Calculated properties

compound  case  method  remark  harm. freq. [1/cm]
Q³ α-cristobalite SiO2(101) surface (4.9 SiOH nm⁻²)  gain peak (mostly the symmetric C-H stretch of CH3 bonded to O) in the infrared difference spectrum (after less before, reacting groups only, field normal to the surface, 20 cm-1 line width) of the step O-Hf(OMe)3* + H2O → O-Hf(OH)(OMe)2* + MeOH (earlier: Hf(OMe)4 monomer binds at O-H and loses OMe as MeOH), 1.6 nm² per periodic cell  r²SCAN+rVV10  such values missed their lab check in r2SCAN+rVV10; the product may have lower forms  2973